KAu4Sn6 (space group Fddd) (structure optimized with r2SCAN, axes chosen so that c > b > a) was studied in r2SCAN, where its areal ballistic conductance for transport normal to the (111) plane equals 0.319 ×10¹⁵ S/m².

Within PBEsol, Sr3Au2 (space group R-3) (DFT-r2SCAN optimised crystal structure) is found to have an areal ballistic conductance for transport normal to the (0001) plane of 0.256 ×10¹⁵ S/m², an areal ballistic conductance for transport normal to the (10-10) plane of 0.189 ×10¹⁵ S/m², an areal ballistic conductance for transport normal to the (11-20) plane of 0.192 ×10¹⁵ S/m² and an areal ballistic conductance for transport normal to the (10-11) plane of 0.202 ×10¹⁵ S/m².

Zr9Pt11 (space group I4/m) (DFT-r2SCAN optimised crystal structure) was studied in PBEsol, where its areal ballistic conductance for transport normal to the (001) plane equals 0.376 ×10¹⁵ S/m², its areal ballistic conductance for transport normal to the (100) plane equals 0.320 ×10¹⁵ S/m², its areal ballistic conductance for transport normal to the (110) plane equals 0.317 ×10¹⁵ S/m², its areal ballistic conductance for transport normal to the (101) plane equals 0.361 ×10¹⁵ S/m² and its areal ballistic conductance for transport normal to the (111) plane equals 0.352 ×10¹⁵ S/m².

Au3Zn (space group Cmce) (r2SCAN structure, axes c < b < a) was studied in PBEsol, where its areal ballistic conductance for transport normal to the (001) plane equals 0.379 ×10¹⁵ S/m², its areal ballistic conductance for transport normal to the (100) plane equals 0.317 ×10¹⁵ S/m², its areal ballistic conductance for transport normal to the (010) plane equals 0.393 ×10¹⁵ S/m², its areal ballistic conductance for transport normal to the (110) plane equals 0.392 ×10¹⁵ S/m², its areal ballistic conductance for transport normal to the (101) plane equals 0.378 ×10¹⁵ S/m² and its areal ballistic conductance for transport normal to the (011) plane equals 0.399 ×10¹⁵ S/m².

V3Ga2N (space group P4132) (DFT-r2SCAN optimised crystal structure) was studied in r²SCAN with spin–orbit coupling (remark: a lower, magnetic state may exist), where its areal ballistic conductance for transport normal to the (001) plane equals 0.170 ×10¹⁵ S/m², its areal ballistic conductance for transport normal to the (110) plane equals 0.174 ×10¹⁵ S/m² and its areal ballistic conductance for transport normal to the (111) plane equals 0.175 ×10¹⁵ S/m².

Within r²SCAN with spin–orbit coupling, SrPtAs (space group P63/mmc) (DFT-r2SCAN optimised crystal structure) is found to have an areal ballistic conductance for transport normal to the (0001) plane of 0.0918 ×10¹⁵ S/m², an areal ballistic conductance for transport normal to the (10-10) plane of 0.592 ×10¹⁵ S/m², an areal ballistic conductance for transport normal to the (11-20) plane of 0.607 ×10¹⁵ S/m² and an areal ballistic conductance for transport normal to the (10-11) plane of 0.551 ×10¹⁵ S/m².

cementite-type Pd3Si (r2SCAN-optimized geometry with lattice parameters c < a < b) was studied in r2SCAN, where its areal ballistic conductance for transport normal to the (111) plane equals 0.245 ×10¹⁵ S/m².

Within r²SCAN with spin–orbit coupling, MoSi2-type Au2Al (space group I4/mmm) (r2SCAN structure) (remark: the lattice has imaginary phonons at 295 K in one or more functionals) is found to have an areal ballistic conductance for transport normal to the (001) plane of 0.568 ×10¹⁵ S/m², an areal ballistic conductance for transport normal to the (100) plane of 0.714 ×10¹⁵ S/m², an areal ballistic conductance for transport normal to the (110) plane of 0.719 ×10¹⁵ S/m², an areal ballistic conductance for transport normal to the (101) plane of 0.692 ×10¹⁵ S/m² and an areal ballistic conductance for transport normal to the (111) plane of 0.709 ×10¹⁵ S/m².

Within r²SCAN with spin–orbit coupling, B2 ScCu (remark: not checked against measurements) is found to have an areal ballistic conductance for transport normal to the (001) plane of 0.727 ×10¹⁵ S/m², an areal ballistic conductance for transport normal to the (110) plane of 0.807 ×10¹⁵ S/m², an areal ballistic conductance for transport normal to the (111) plane of 0.834 ×10¹⁵ S/m² and an orientation-averaged ballistic conductance per unit area of 0.803 ×10¹⁵ S/m².

SrIn3 (space group P63/mmc) (DFT-r2SCAN optimised crystal structure) was studied in r2SCAN, where its areal ballistic conductance for transport normal to the (0001) plane equals 0.640 ×10¹⁵ S/m², its areal ballistic conductance for transport normal to the (10-10) plane equals 0.440 ×10¹⁵ S/m², its areal ballistic conductance for transport normal to the (11-20) plane equals 0.456 ×10¹⁵ S/m² and its areal ballistic conductance for transport normal to the (10-11) plane equals 0.601 ×10¹⁵ S/m².

YCuPb (space group P63mc) (r2SCAN structure) was studied in PBEsol, where its areal ballistic conductance for transport normal to the (0001) plane equals 0.0813 ×10¹⁵ S/m², its areal ballistic conductance for transport normal to the (10-10) plane equals 0.131 ×10¹⁵ S/m², its areal ballistic conductance for transport normal to the (11-20) plane equals 0.135 ×10¹⁵ S/m² and its areal ballistic conductance for transport normal to the (10-11) plane equals 0.124 ×10¹⁵ S/m².

Within HSE06, T1-pentamolybdenum trisilicide (DFT-r2SCAN optimised crystal structure) is found to have an areal ballistic conductance for transport normal to the (001) plane of 0.390 ×10¹⁵ S/m², an areal ballistic conductance for transport normal to the (100) plane of 0.461 ×10¹⁵ S/m², an areal ballistic conductance for transport normal to the (110) plane of 0.429 ×10¹⁵ S/m², an areal ballistic conductance for transport normal to the (101) plane of 0.412 ×10¹⁵ S/m² and an areal ballistic conductance for transport normal to the (111) plane of 0.419 ×10¹⁵ S/m².